Computed values

With r2SCAN, we obtain for BaLaCuS3 (space group Pnma) an electron density of states mass of 0.70 m_e, an effective density of conduction states at 300 K of 1.5e+19 per cm³, a distance to the next conduction band of 0.13 eV, a hole mass of 2.5 m_e, a hole density of states mass of 2.4 m_e and an effective density of valence states at 300 K of 9.1e+19 per cm³.
Calculations on LiTeF5 (space group Cc) with r²SCAN shifted to the HSE06 gap yield an onset of direct absorption at 1 per μm of 7.25 eV, a computed onset above band gap of 0.18 eV, an onset of direct absorption at 10 per μm of 7.32 eV, a direct absorption at 589 nm of 0.00 per μm and an efficiency of an ideal solar cell 0.5 μm thick by direct absorption of 0.0 %.
Calculations on MgNi2Ga5 (space group Immm) with r2SCAN yield a states at the Fermi level per eV per atom of its element (Ni 3d) of 0.36, a states at the Fermi level per eV per atom of its element (Ga 4s) of 0.058 and a states at the Fermi level per eV per atom of its element (Ga 4p) of 0.27.
With r2SCAN, we obtain for La4RuSn3 (space group Pmm2) a magnetisation of 0.041 T and a spin polarisation at Fermi level of -7 %.
Calculations on Sc2Mo3O12 (space group Pbcn) with HSE06 yield a computed band gap of 5.15 eV.
With r²SCAN shifted to the HSE06 gap+SOC, we obtain for ordered Rb0.8Li0.2I (space group R-3m) a refractive index at 589 nm (across c) of 1.79 and a refractive index at 589 nm (along c) of 1.80.
Calculations on CdAlSbTe (space group R3m) with HSE06 yield a computed least direct gap of 1.78 eV, a computed band gap with spin-orbit coupling of 1.52 eV and a computed least direct gap with spin-orbit coupling of 1.52 eV.
With r2SCAN, we obtain for Li2BaGeSe2S2 (space group C2) a field gradient Vzz (Li) of 0.172 ×10²¹ V/m², a field gradient's asymmetry (Li) of 0.05, a quadrupole coupling size (Li) of 0.166 MHz, a highest NQR line (Li) of 0.083 MHz, a field gradient Vzz (Ba) of -2.59 ×10²¹ V/m² and a field gradient's asymmetry (Ba) of 0.22.
With r2SCAN, we obtain for CoRuP (space group F-43m) a states at the Fermi level per eV per atom of its element (Co 3d) of 1.35, a states at the Fermi level per eV per atom of its element (Ru 4d) of 1.36 and a states at the Fermi level per eV per atom of its element (P 3p) of 0.15.
Calculations on LiBiSeS (space group R3m) with r²SCAN shifted to the HSE06 gap yield a refractive index at long wavelengths of 3.21, an electronic permittivity of 10.3, a refractive index at 589 nm of 3.75, a birefringence at long wavelengths of 0.122, a birefringence at 589 nm of 0.232 and an onset of direct absorption at 1 per μm of 2.25 eV.
Calculations on C7H11N3O3 (space group P-1) with r²SCAN+rVV10 yield an electrons per atom (filled shells, C 2p) of 2.8, a band centre from the valence band top (filled shells, C 2p) of -4.38 eV, an electrons per atom (filled shells, H 1s) of 0.7, a band centre from the valence band top (filled shells, H 1s) of -5.39 eV, an electrons per atom (filled shells, O 2p) of 4.5 and a band centre from the valence band top (filled shells, O 2p) of -3.88 eV.
Calculations on C13H8Cl2N6O2 (space group P-1) with r²SCAN+rVV10 yield a mean Bader charge (C) of 0.23 e, a mean Bader charge (H) of 0.16 e, a mean Bader charge (O) of -0.51 e, a mean Bader charge (N) of -0.47 e and a mean Bader charge (Cl) of -0.22 e.
Calculations on InGaSnO5 (space group P2/m) with r2SCAN yield an elastic constant (C11) of 209 GPa, an elastic constant (C12) of 114 GPa, an elastic constant (C13) of 113 GPa, an elastic constant (C22) of 348 GPa, an elastic constant (C23) of 115 GPa and an elastic constant (C33) of 217 GPa.
With r2SCAN, we obtain for Sr2Cu3InSn4 (space group P-4m2) an interband ε2 (3 eV) of 17 and an interband ε2 (5 eV) of 6.5.
Calculations on C28H22N2Nd2O18 (space group P-1) with HSE06 (remark: 4f levels left out) yield a computed band gap of 4.08 eV.
With r²SCAN+U, we obtain for In2CrWO8 (space group Cmmm) an electron effective mass of 28.00 m_e.
Calculations on CuInCrS4 (space group Imma) with HSE06 yield a computed gap of one spin of 2.44 eV.
Calculations on Ba2Cu3P4 (space group Ibam) with r2SCAN yield an interband ε2 (0.5 eV) of 8.6, an interband ε2 (0.75 eV) of 4.5, an interband ε2 (1 eV) of 3.8, an interband ε2 (1.25 eV) of 4.2, an interband ε2 (1.5 eV) of 5.9 and an interband ε2 (2 eV) of 9.9.
With r2SCAN, we obtain for Sr2NiSi3 (space group Pmm2) an absorption of a small sphere in water (400 to 700 nm) of 15 μm²/μm³ and an absorption of a small sphere in water (700 to 1350 nm) of 6.0 μm²/μm³.
Calculations on Ca2In3Bi3 (space group Pmmm) with r²SCAN+rVV10 yield a formation energy of -0.45 eV/atom.
With HSE06, we obtain for Ca2YNbO6 (space group P21/c) a computed band gap of 5.04 eV.
Calculations on HoPtSn (space group P-62m) with r2SCAN yield a mean interband ε2 from 800 to 2500 nm of 16.
Calculations on MnCu4Au (space group Cmmm) with r2SCAN yield a mean Bader basin volume (Mn) of 10.9 Å³, a mean Bader basin volume (Cu) of 12.1 Å³ and a mean Bader basin volume (Au) of 19.4 Å³.
Calculations on Mg2Zn2In (space group Cmmm) with r2SCAN yield a nearest neighbours (Zn–Zn) of 2.52 Å, a nearest neighbours (Zn–In) of 2.80 Å and a nearest neighbours (Mg–Zn) of 2.88 Å.